When electrons in Ca5Te4Se [Immm] is calculated with HSE06 with spin–orbit coupling, the thermopower S with 1e+18 carriers/cm³ at 600 K is -568 μV/K, the thermopower S with 1e+19 carriers/cm³ at 600 K is -371 μV/K, the thermopower S with 1e+20 carriers/cm³ at 600 K is -184 μV/K and the thermopower S with 1e+21 carriers/cm³ at 600 K is -58 μV/K. When ordered Hf<sub>0.75</sub>Ti<sub>0.25</sub>O<sub>2</sub> [I-42m, No. 121] is calculated with DFT-r2SCAN, the dω/dP of the highest-frequency phonon is 2.2 cm-1/GPa, the Grüneisen parameter of the highest-frequency mode is 0.62, the minimum mode Grüneisen parameter for frequencies at or above 50 cm-1 is 0.2 and the bulk modulus is 208 GPa.